DFT results

compound, space group, case, observed, method, remark, mean electron effective mass [electron masses]
Sb2S3, R-3m, "sheet, 3 layers", -, rev-vdW-DF2, -, 0.15
trigonal Cs3BiAs2F18, "P-3, #147", -, -, PBEsol+D3(BJ), doubtful, 3.08
hexagonal InTe, "P-6m2, #187", -, "InTe (tetragonal, I4/mcm): electron mass 0.09 m_e", PBE+D3(BJ), doubtful: the gap is so narrow that the bands may be inverted, 0.05
orthorhombic CdMgZn2O4, "Amm2, #38", -, -, RPBE+D3, -, 0.20